[DFT-PBEsol] Zr3Ta2WC6 (P1), neutral Zr vacancy (site 2 of 3), 36-atom cell, from the pure elements: formation energy = 6.2 eV
[DFT-HSE06] trigonal PbB2O3F2 (P31m), neutral O vacancy defect, 24-site supercell: calculated widest gap near the Fermi level = 4.381 eV, calculated gap between filled and empty levels = 4.381 eV
[rev-vdW-DF2] ZrTaMo2S8 (P-6m2), neutral Mo vacancy, 36-atom cell, from the pure elements: formation energy = 5.8 eV
[DFT-r2SCAN] tetragonal Rh4Co (I4/m): calculated band gap = 0.0 eV
[DFT-r2SCAN] orthorhombic Li2TlCl3 (Immm), (010) surface plane, 7.7-Å-thick slab: electron affinity = 2.8 eV
[DFT-r2SCAN] K2MgH4 (I4/mmm), (100) surface, 10.0 Å film: electron affinity = 0.5 eV
[HSEsol+SOC] rhombohedral InGa3PAs3 (R3m), (11-20) surface plane, 8.1-Å-thick slab (remark: doubtful: it includes the strain energy of another functional's geometry): surface energy = 0.7 J/m²
[DFT-HSE06] orthorhombic Pb6SeTe5 (Pmmm): calculated widest gap near the Fermi level = 0.905 eV, calculated gap between filled and empty levels = 0.905 eV
[DFT-r2SCAN] orthorhombic Sr2MgAu4Ge3 (C222): density of states within about 0.4 eV of the Fermi level = 0.383 states/eV per atom
[DFT-HSE06] Ir2Rh3 (P21/m), (010) surface, 3.8 Å film: calculated band gap = 0.0 eV
[PET-OMat-S (machine-learned potential)] monoclinic Ta2Mo2SSe6I (Cm), intermediate defect pair (remark: doubtful: it includes the strain energy of another functional's geometry): interaction energy of the pair (negative for attraction) = 0.221 eV
[DFT-HSE06] cubic NaTl2AlF6 (Fm-3m): calculated widest gap near the Fermi level = 5.680 eV, calculated gap between filled and empty levels = 5.680 eV